Computed values

With r2SCAN, we obtain for ordered K$_{0.5}$Li$_{0.5}$NbO$_{3}$ in R3, no. 146 a calculated band gap of 4.4 eV.
With AM05, we obtain for RuAg in Cmmm (at 3 GPa) a calculated band gap of 0.0 eV.
With PBE+D3(BJ), we obtain for SiO$_{2}$ in Ibam, no. 72 (under 8 GPa) a calculated band gap of 5.1 eV. Experiment gives SiO2 (phase not stated) at ambient pressure a band gap of 9.0 eV (300 K).
Calculations on MoSb$_{2}$ (molybdenum antimonide) in Pnnm, no. 58 (biaxial ε$_{∥}$ = -1.6%, (001) plane) with PBEsol yield a calculated band gap of 0.0 eV.
Calculations on InSb3Se6 in R3m with r²SCAN+rVV10 yield a calculated band gap of 0.2 eV.
With HSE06@PBE, we obtain for ordered Ga$_{0.5}$In$_{0.25}$Al$_{0.25}$P in P3m1, no. 156 (P3m1 ordered phase, 10% dissimilar pairs) a calculated band gap of 1.7 eV.
With HSE06@PBE, we obtain for Li2TaNbO6 in R3 (at 7.5 GPa) a calculated band gap of 5.9 eV.
Calculations on rock-salt PbTe in Fm-3m with HSE06 yield a calculated band gap of 1.1 eV. In experiments on it, the band gap is 0.31 eV (cubic, 298 K).
With PBE, we obtain for Ta$_{3}$SbO$_{10}$ in Pm, no. 6 a calculated band gap of 1.1 eV.
With vdW-DF-C09, we obtain for FeMoPBi in Pm, no. 6 (in the FeMoPSb lattice) a calculated band gap of 0.0 eV.
With HSE06@PBE, we obtain for ordered K$_{0.5}$Li$_{0.5}$Te$_{0.25}$Se$_{0.75}$ in P3m1, no. 156 (under 0.5 GPa) a calculated band gap of 1.2 eV.
Calculations on CdIn$_{2}$SnO$_{6}$ (cadmium indium tin oxide) in P-6m2, no. 187 with HSEsol yield a calculated band gap of 0.0 eV.